First-principles data

Q: What does r2SCAN+D3(BJ) give for the (010) surface of Cu4ZnAl (space group C2/m) (5.2 Å film)?
A: The mean density of states in a window of roughly ±0.2 eV centred on E_F is 0.291 states/eV per atom.

Q: What does r2SCAN give for As incorporated on the Sn sublattice in orthorhombic Ag2La4HgSn (space group #47) (1-in-4 replacement)?
A: The energy of substitution is -1.07 eV.

Q: What does LDA give for the (100) tetragonal SrBe2PAs surface (space group #107) (3.7-Å-thick slab) (remark: doubtful: it includes the strain energy of another functional's geometry)?
A: The surface formation energy is 0.84 J/m^2.

Q: What does PET-OMAD-S (machine-learned potential) give for monoclinic Mg2Cd8S6Te3Se (space group #6)?
A: The ΔH_f is -0.61 eV atom⁻¹.

Q: What does r2SCAN give for monoclinic Co3Si3Ge (space group #8)?
A: The mean nearest-neighbour (NN) distance of germanium for a coordination number of 5 is 2.422 Å and the mean nearest-neighbour (NN) distance of silicon for a coordination number of 5 is 2.339 Å.

Task: estimate the TM result for TiCu2Al (space group Fm-3m).
Answer: mean density of states in a window of roughly ±0.4 eV centred on E_F 0.436 states/eV per atom

Task: estimate the LDA (VWN) result for the (001) tetragonal Hf2NbC3 surface (space group #139) (20.4-Å-thick slab).
Answer: mean density of states in a window of roughly ±0.2 eV centred on E_F 0.238 states/eV per atom

Task: estimate the PBEsol result for the (110) monoclinic VNbO4 surface (space group #15) (8.8-Å-thick slab).
Answer: calculated E_gap 0.00 eV

Q: What does HSE06 give for Te incorporated on the As sublattice (site 1 of 2) in monoclinic ordered NbAs0.25P0.75 (space group #8) (1-in-4 replacement) (remark: doubtful: the average over energy may be far from the value at the Fermi level itself, and can even change the other way)?
A: The mean density of states in a window of roughly ±0.4 eV centred on E_F is 0.225 states/eV per atom.

Task: estimate the HSE06 result for the (010) surface of CsK2CdF5 (space group Immm) (9.6 Å film).
Answer: calculated E_gap 5.08 eV

Task: estimate the HSE06 result for the (010) surface of SrAgCrTe3 (space group P21/m) (8.4 Å film).
Answer: electron affinity χ 4.43 eV

Task: estimate the r2SCAN result for rhombohedral Ba2SrSi3O9 (space group #166).
Answer: electron effective mass m* 0.43 m_e

Task: estimate the PBEsol result for monoclinic YPt2In (space group #11).
Answer: average volume per atom 19.7 Å3/atom

Task: estimate the HSE06 result for tetragonal Sc2ZrAlC (space group #123).
Answer: mean density of states in a window of roughly ±0.4 eV centred on E_F 0.322 states/eV per atom

Q: What does vdW-DF2 give for the (100) tetragonal Ag8In surface (space group #139) (8.7-Å-thick slab)?
A: The calculated E_gap is 0.00 eV.

Q: What does vdW-DF3-opt2 give for hexagonal TaW3N4 (space group #187)?
A: The mean density of states in a window of roughly ±0.2 eV centred on E_F is 0.427 states/eV per atom.

Task: estimate the r2SCAN result for neutral antisite Mo on the Al sublattice (next to 8 Al and 4 Mo) in orthorhombic Mo4NiCuAl10 (space group #47) (32 atoms per supercell, pure elements as reference).
Answer: formation energy E_f 1.35 eV

Task: estimate the r2SCAN result for tetragonal La5Zn4Al (space group #123).
Answer: mean density of states in a window of roughly ±0.2 eV centred on E_F 1.020 states/eV per atom

Q: What does PBEsol give for Nb incorporated on the Zr sublattice in hexagonal Zr3Ta2Ge3 (space group #193) (1-in-12 replacement)?
A: The mean density of states in a window of roughly ±0.4 eV centred on E_F is 0.597 states/eV per atom.

Q: What does HSE06 give for a neutral Ge interstitial in orthorhombic Fr2GeP2 (space group #72) (30 atoms per supercell, pure elements as reference)?
A: The formation energy E_f is 2.15 eV.

Q: What does rVV10 give for Sr incorporated on the Ba sublattice in tetragonal BaZn2GeSi (space group #107) (1-in-5 replacement)?
A: The mean density of states in a window of roughly ±0.4 eV centred on E_F is 0.209 states/eV per atom.

Q: What does TASK give for a neutral As vacancy (site 2 of 5) in InAl5As5Sb (space group Cm) (36-atom cell) (remark: doubtful)?
A: The net spin magnetic moment per cell is 0.500 μB and the largest local spin magnetic moment μ_spin is 0.056 μB.

Q: What does rVV10 give for vanadium incorporated on the Mn sublattice in trigonal MnTe2 (space group #164) (1-in-9 replacement)?
A: The lattice constant a is 3.908 Å, the unit-cell parameter c is 6.085 Å, the ⟨d⟩ from the doped site to its 6 NNs is 2.740 Å and the ΔV/V (per-atom volumes) is 0.239 %.

Q: What does WC give for the (101) tetragonal Ca2LaZn3 surface (space group #123) (10.3-Å-thick slab)?
A: The mean density of states in a window of roughly ±0.2 eV centred on E_F is 0.834 states/eV per atom.